a mean-field microkinetic model on RPBE//rev-vdW-DF2 (worse than guessing on published processes) gives thermal ALD of Ni2Al3 on Al-terminated Ni2Al3(10-11) from Ni(CO)4, then Al(CH3)3, then H2 (doses: 10 Pa for 2 s then 100 Pa for 10 s then 100 Pa for 10 s, with 5 s purges) (remark: this model missed its lab check; growth from the precursor alone may be false; the model has no sink for the precursor's carbon, so any that stays limits growth; saturation is unsure, as dense layers rebuild the surface; no growth of Ni2Al3, with solid C favoured; that may be false, as this functional puts deposition too far uphill) a net Al deposition per ALD cycle at 100 °C of 0.00 atoms/nm², a net Ni deposition per ALD cycle at 100 °C of 0.00 atoms/nm², a net Al deposition per ALD cycle at 200 °C of 0.00 atoms/nm² and a net Ni deposition per ALD cycle at 200 °C of 0.00 atoms/nm².
a mean-field microkinetic model on r2SCAN+rVV10//rev-vdW-DF2 (worse than guessing on published processes) predicts that thermal ALD of NiAl on Al/Ni-terminated NiAl(110) from Ni(dmap)2, then Al(C2H5)3 (doses: 10 Pa for 2 s then 100 Pa for 10 s, with 5 s purges, dmap: 1-dimethylamino-2-propoxide) (remark: this model missed its lab check; growth from the precursor alone may be false; the model has no sink for the precursor's carbon, so any that stays limits growth; no growth of NiAl, with solid Al2O3 favoured; that may be false, as this functional puts deposition too far uphill; not yet steady) has a net Al deposition per ALD cycle at 300 °C of 0.012 atoms/nm² and a net Ni deposition per ALD cycle at 300 °C of 0.00 atoms/nm².
a mean-field microkinetic model on RPBE//rev-vdW-DF2 (worse than guessing on published processes) gives thermal ALD of CuAl on Al/Cu-terminated η2-CuAl(001) (axes b < c < a) from Cu(dmap)2, then AlH(CH3)2 (doses: 10 Pa for 2 s then 100 Pa for 10 s, with 5 s purges, dmap: 1-dimethylamino-2-propoxide) (remark: this model missed its lab check; growth from the precursor alone may be false; the precursor already loosens a ligand as it lands; the model has no sink for the precursor's carbon, so any that stays limits growth; saturation is unsure, as dense layers rebuild the surface; the cycles deposit an excess of the co-reactant's metal, off the film's composition; the co-reactant alone keeps depositing its own metal) a net Al deposition per ALD cycle at 100 °C of 42 atoms/nm² and a net Cu deposition per ALD cycle at 100 °C of 3.4 atoms/nm².